Calculated properties

Compound  Symmetry  Case  experimental value  Theory  Remark  Average electron effective mass [m₀]
CsAu  No. 221  -3.6% axial strain along [001] at fixed cross-section  -  DFT-r2SCAN  doubtful  0.23
ZnAlInSe4  No. 82  -  -  mBJ  -  0.24
zinc-blende SiGe  F-43m  -1.5% biaxial strain in the (001) plane, other dimensions held  -  DFT-r2SCAN  -  0.26
K2SrC2O6  No. 166  -  -  DFT-r2SCAN  -  0.69
zinc-blende GaN  F-43m  -  electron mass = 0.15 m_e (zincblende)  DFT-PBE  -  0.16
normal spinel MgAl2O4  -  -  -  GLLB-SC  -  0.43
ordered K0.5Na1.5O  No. 224  -  -  SCAN  -  0.37
SnSi5  I-4m2  -  -  LAK  -  0.31
rock-salt BaS  Fm-3m  -0.75% biaxial strain in the (111) plane  -  DFT-r2SCAN  -  0.44
zinc blende ZnSe  -  under biaxial strain of +1.5% in the (001) plane, other dimensions fixed  unstrained ZnSe (zincblende, F-43m): electron mass = 0.17 m_e (300 K, density-of-states)  DFT-PBEsol  -  0.09
CaCN2  No. 166  -  -  DFT-PBE  -  0.62
ordered Ba0.75Sr0.25F2  No. 221  -  -  GLLB-SC  -  0.71